shorted MFM stack of NbN(110)/o-Hf₀.₅Zr₀.₅O₂(001) (Pca21)/NbN(110), 8 cation planes thick, ordered alloy, rock-salt NbN strained to fit the film, abrupt single-domain model, polarization counted from cubic fluorite, at the interface that the polarization points away from / r²SCAN+rVV10 (remark: not checked against measurements; the film reconstructed here) / areal number density of film O to electrode Nb contacts: 15.1 per nm² / d_min(O_film–Nb_electrode): 2.05 Å / mean contact distance d(O_film–Nb_electrode): 2.17 Å / areal number density of film Hf to electrode N contacts: 3.8 per nm² / d_min(Hf_film–N_electrode): 2.29 Å / mean contact distance d(Hf_film–N_electrode): 2.38 Å